Calculated properties

With DFT-PBEsol, we obtain for WTa2Si6(001) (C222) (slab thickness = 6.5 Å) a workfunction of 4.14 eV. Calculations on the (100) surface of CoPdGe (P4/nmm) (8.9 Å film) with DFT (LDA) yield a workfunction of 4.97 eV. Calculations on the (001) surface of Ta2VC3 (Immm) (9.2 Å film) with DFT-PBEsol yield a workfunction of 4.05 eV. With DFT-PBEsol, we obtain for Ta2HfC3(10-10) (P-3m1) (slab thickness = 5.5 Å) a workfunction of 4.59 eV. Calculations on BiAuTe4(100) (P2/m) (slab thickness = 17.6 Å) with DFT-PBEsol yield a workfunction of 5.09 eV. Calculations on the (010) surface of HfTaNbC3 (Imm2) (9.0 Å film) with r²SCAN+D3(BJ) yield a workfunction of 3.40 eV. With DFT (LDA), we obtain for bromine replacing tellurium (next to 6 Bi) in a sheet of GeBi2Te4 (25% Br-doped, at an in-plane biaxial strain of +3%) (remark: doubtful) a workfunction of 4.12 eV. With r²SCAN+rVV10, we obtain for a (10-10) film of Ta2NbP3 (about 10 Å thick ({11-20} on the underlying hexagonal axes), with Zr for the outermost Ta) a workfunction of 3.56 eV. Calculations on the (11-20) surface of ScBC (P63/mmc) (5.8 Å film) with DFT (LDA) yield a workfunction of 3.71 eV. With DFT-PBE, we obtain for the (100) surface of ZrSnTe (P4/nmm) (4.1 Å film) a workfunction of 4.41 eV. Calculations on Al2ZnNiZr2(010) (C2/m) (slab thickness = 3.8 Å) with DFT-PBEsol yield a workfunction of 4.13 eV. Calculations on Rh2NdSi2(100) (I4/mmm) (slab thickness = 4.1 Å) with DFT-PBEsol yield a workfunction of 4.19 eV.